First-principles data

| Compound | Space group | System | Method | Result |
|---|---|---|---|---|
| Pt14MnNb | P4/mmm, no. 123 | Al replacing Pt (site 1 of 5), 1 of 28 replaced | PBEsol+DMFT | largest lasting moment of a d shell in the paramagnet 3.999 μB; largest instantaneous moment of a d shell 4.095 μB |
| Y5SiSe4 | I4/m, no. 87 | - | HSE06 | theoretical band gap 0.0 eV |
| MnCr2TiO8 | Cm, no. 8 | - | PBEsol | bulk modulus 198 GPa |
| ordered Cd2SnSe0.5S3.5 | Pm, no. 6 | - | HSE06 | formation energy -0.6 eV/atom |